Calculated properties

According to ωB97M-V//ωB97X-D3(BJ), the gas-phase DEA reaction NiClBr + e⁻ → NiBr + Cl⁻ (remark: not checked against measurements) has a thermochemical threshold Eth(0 K) of 0.06 eV. At the ωB97M-V//ωB97X-D3(BJ) level, the product complex of the gas-phase reaction Al(CH3CH(CH3)O)(CH3)2 + SiF(OH)(OSiH3)2 → Al(OSiF(OSiH3)2)(CH3)2 + CH3CH(CH3)OH (singlet; second reactant: a molecular model of a silanol beside a fluoride; surface modeled: silica) (remark: not checked against measurements) shows an enthalpy minus the summed enthalpies of the isolated reactants, all at 298 K of -148.2 kJ mol⁻¹. At the HSE06 on r²SCAN+rVV10 geometries level, a proton bound to N at the 180° domain wall on (21-30) in wurtzite GaN (an IDB* with a kink every 2½ cells, whose step moves those kinks, charge +1, one defect per 87 Å² of wall) (remark: not checked against measurements; uncorrected for its images' field, which can attract the wall) shows a binding energy of the defect to the domain wall, positive for attraction of 0.555 eV and a defect energy offset between the two domains, magnitude of 0.000 eV. At the harmonic transition-state theory on rev-vdW-DF2 level, the dissociation of adsorbed CH₃C(CH₃)C(CH₃)CH₃ into adsorbed CH₃C(CH₂)C(CH₃)CH₃ and adsorbed H on the Ru/Si-terminated (110) surface of CsCl-type RuSi (remark: this method missed its lab check on barriers) shows a log10 of the rate constant of the forward reaction in s⁻¹ at 200 °C of 5.1, a log10 of the rate constant of the forward reaction in s⁻¹ at 300 °C of 6.5, a log10 of the rate constant of the forward reaction in s⁻¹ at 400 °C of 7.4, a 300 °C reverse rate constant per site at unit coverages, log10(k/s⁻¹) of 6.8 and a reactive sticking coefficient at 300 °C (log10) of -6.2. At the a collision-limit estimate on PBE0-D3(BJ) level, the gas-phase reaction MoCl5(NCMe) → MoCl5 + MeCN (NCMe: acetonitrile) (remark: not checked against measurements) shows a log10(k∞,max/s⁻¹) at 200 °C of 11.0, a log10(k∞,max/s⁻¹) at 300 °C of 12.2 and a log10(k∞,max/s⁻¹) at 400 °C of 13.0. At the r²SCAN+rVV10 level, anatase-type TiO₂ doped with 1 Ti-site Be and 2 O-site F per 16 formula units (lowest arrangement found, stress-free, space group P1, the ideal anatase cell's axes a ≤ b) (remark: this method missed its lab check; the cell is polar, so this may be a frozen ferroelectric's response) shows a frequency of the a-polarised soft phonon of 237 1/cm, a soft-mode frequency along the b axis of 260 1/cm, a polar soft-mode frequency ωSM along c of 339 1/cm, a Δε_soft/ε_ion along a of 0.15, a b-axis soft-mode contribution normalized to the b-axis ionic dielectric constant of 0.20 and a soft-mode fraction of the ionic dielectric constant along c of 0.14. According to LC-ωPBE-D3(BJ)/SMD//B3LYP-D4, aqueous Ti-O scission with HCl as the etching species (Ti(OH)₃-OTi(OH)₃ cluster for TiO₂) (3 further explicit waters, etchant at 1 mol/L, its parts already together, a path on which the metal first binds the new group) (remark: this method missed its lab check; the metal has fewer neighbors than in many solids, so may react far more easily than its film; the metal may hold too few waters; ωB97M-V's barriers on metals are below measured ones; forms with a further bridge, which can be much lower, were left out) has a free energy of activation ΔG_act (25 °C, max. rise from reactants or any prior minimum) of 51.8 kJ mol⁻¹ and a log10 of the pseudo-first-order Eyring rate constant per bond in s⁻¹ at 25 °C and 1 mol/L preassociated etchant of 3.7. According to r2SCAN meta-GGA, Cl substituting for Ni at the Σ7 (321)[-111] symmetric tilt grain boundary in CsCl-type NiAl (substituting on the most compressed Ni site, one solute atom per 0.92 nm²) (remark: not checked against measurements; the solute relaxes over 1 Å off that site) has a segregation energy relative to a substitutional site in bulk NiAl (negative = favorable segregation) of -1.09 eV. According to rev-vdW-DF2, bond scission in Rh(CH₂CHCH₂)₃* to give Rh(CH₂CHCH₂)₂* and CH₂CHCH₂* on Rh(111) with a pre-existing NH adlayer of density 3.8 nm⁻² (1.57 nm² cell) (remark: this method missed its lab check on clean surfaces' barriers; the clean surface was searched harder than the layer; only an estimate, as no saddle converged; it binds differently on the clean surface; the clean surface's value is doubtful) has a transition-state energy relative to that on the clean surface, both referenced to the gas phase of 0.30 eV. According to DD-PBE0 on HSE06 geometries, a vacancy–In defect pair (V_Zn–In_Zn) in B4 ZnO (charge +1, spin 1, about Cs symmetry, nucleus: Zn with 4 O at 1.94 to 2.00 Å, 2.0 Å from the atom with the most spin, mean of 2 alike, the lower in isotropic coupling's size of 2 such) (remark: the isotropic part lacks core polarization) has an a_iso(⁶⁷Zn) of -9.38 MHz and a ⁶⁷Zn dipolar hyperfine coupling T (A∥ = a_iso + 2T) of -0.91 MHz. According to optB88-vdW//rev-vdW-DF2, the decomposition of adsorbed Ta(NH₂)Cl₄ to adsorbed Ta(NH)Cl₄ and adsorbed H on the nitrogen-terminated (101̄1) face of ε-TaN (remark: this method puts whole depositions too far uphill; a bond is so stretched that an adsorbate may be little more than its pieces) has an energy of reaction with all species adsorbed separately of -1.17 eV. According to r²SCAN+rVV10, Ru(C5H5)2 adsorbed on the clean Cu(111) surface (coverage 1.14 per nm², intact) (remark: this method missed its lab check) has a binding energy to the surface (negative if bound) of -0.78 eV. According to r2SCAN meta-GGA, a H–Pd defect pair (Hᵢ–Pd_Si) in Si-I (net spin 1 μB at charge 0 and 0 μB at charge -1) (remark: the spin is unsure; one vibration describes it poorly; such values missed their lab check) has a S (q = 0, from the q = -1 geometry) of 4.8, an effective phonon frequency ħΩ for charge state 0 in the 0/-1 configuration coordinate diagram of 29 meV, a S (q = -1, from the q = 0 geometry) of 6.1, an effective phonon frequency ħΩ for charge state -1 in the 0/-1 configuration coordinate diagram of 23 meV and a PL FWHM (0 K, hole capture, initial charge -1) of 0.04 eV. At the B3LYP-D4/C-PCM level, the second transition state in the aqueous cleavage of the Ti-O bond of Ti(OH)3-OSi(OH)3 (a cluster model of a silicate of Ti) by HF2⁻ (3 further explicit waters, etchant at 1 mol/L, a path on which the metal first binds the new group; at this point: Ti-F forms) shows a Ti(central)–O(leaving) bond length of 1.858 Å, an imaginary frequency (absolute value) of 78 1/cm, a length of the partially formed Ti-F bond of 2.721 Å and a ∠(incoming group···central atom–leaving group) of 78 degrees. According to PBE0-D3(BJ) on r²SCAN+rVV10 geometries, the reaction Mg-O + H2O → Mg-OH + H-O of one molecule with one Mg-O bond in a-CaMgSi₂O₆ (at one 2.01 Å bond picked as typical, with the attacked Mg bonded to 6 O, and the leaving O to 1 Si, 2 Mg and 1 Ca at angles of 100°, 110° and 126° to the bond) (remark: a learned potential made the glass; the attacked bond doesn't fully break) has a calculated Γ-point band gap of the cell at the transition state of 6.38 eV and a calculated Eg(Γ) of the product cell of 6.47 eV. According to rev-vdW-DF2, I adatom on a freestanding 2H-MoS₂ monolayer (remark: not checked against measurements) has a binding energy of the free neutral atom to the sheet (positive if bound) of 0.65 eV.